Computed values

crystal; space group; case; theory; remark; result
4H-SiC; P63mc; Mg on Si's site next to vanadium (V, which isn't a vacancy) on Si's site, 4H polytype, charge +1, spin 1, on the hexagonal site of Si and the quasi-cubic site of Si, about Cs symmetry, nucleus: C with 4 Si at 1.88 to 1.90 Å, 2.9 Å from the atom with the most spin, mean of 2 alike; r2SCAN on HSE06 geometries; in a test radical the isotropic part was over 25% off the all-electron value; "¹³C isotropic hyperfine parameter a_iso 6.67 MHz; dipolar ¹³C hyperfine coupling constant T (A∥ = a_iso + 2T) 3.27 MHz"
hydroxylated α-cristobalite SiO2(101) (single silanols, 4.9 OH/nm²); -; "Al atom (in a molecule with no bond to the surface; bonded to 3 H and N) of intact adsorbed AlH3(NMe3), coverage = 0.61/nm2"; PBEsol ΔSCF on r2SCAN+rVV10 geometries; "its lab check passed, but had no case like this; its calibration, in a metal, may not carry over"; EB(Al 2p3/2) (adsorbate-free surface E_vac = 0, calibrated to one experimental line) 79.23 eV
gallium mononitride; -; boron–manganese defect pair (BGa–MnGa), charge +1, C1 symmetry, local vibrational mode: the 9th highest of 10, in a phonon gap; DFT (r2SCAN); its lab check passed, but had no case like this; "harmonic vibrational frequency shift on substituting ¹⁰B for the defect's ¹¹B 3.5 cm⁻¹; harmonic wavenumber shift Δν for ¹⁵N-for-¹⁴N substitution at one nitrogen atom 1.67 Å from the defect's boron -5.6 cm⁻¹"
La substituting for Hf paired with an O vacancy at the 180° domain wall on (100) in polar orthorhombic (Pca2₁) HfO2; -; tetragonal component reversed, polar layers kept in register, charge +1, sites (0, 0, 0) and (-0.25, -0.25, 0.25) in fractional coordinates of the non-polar parent cell, O site coordination 3, 51 Å² of wall for each defect, switching path with O crossing the cation plane; PBEsol on r2SCAN+rVV10 geometries; "not checked against measurements; the wall slides freely from some places; a well on the path isn't counted; uncorrected for its images' field, which can attract the wall"; "highest overall energy barrier for domain-wall motion past the defect in the easier direction 1.124 eV; highest overall energy barrier for domain-wall motion past the defect in the harder direction 1.232 eV"
Ni2Al3; P-3m1; Br trapped at a vacancy of Ni, Br next to 7 Al; DFT (r2SCAN); rough, from a coarse k-mesh; trace of the relaxation volume tensor 18.0 Å3
NH2NH adsorbed on Mo(110) precovered with 1.1 PhMe per nm²; -; periodic surface cell of 1.75 square nanometres; rev-vdW-DF2; -; "smallest bond length between N of the adsorbate and Mo of the surface 2.16 angstrom; nitrogen–hydrogen bond length in the adsorbate 1.03 angstrom; internal N-N bond length of the adsorbate 1.46 angstrom"
Ga-site vacancy close to the Al2SiO5/GaN(0001) interface; -; 6.1 Å into GaN from interface 1, Ga-polarity (0001) face of GaN touching Al2SiO5, 4 bonds to N; TASK; "one site in one model; the same calculation in HSE06 missed its lab check"; "0/-1 trap level above the GaN valence band edge 0.93 eV; -1/-2 trap level above the GaN valence band edge 1.34 eV; -2/-3 trap level above the GaN valence band edge 1.77 eV"
interstitial Ir atom in borosilicate glass with a B:Si ratio of 4:15; -; q = +1, average of the lowest-energy sites of the cells; DFT (r2SCAN); "this method missed its lab check; the glass is a bond-switching model"; nearest-neighbor distance of Ir 2.09 angstrom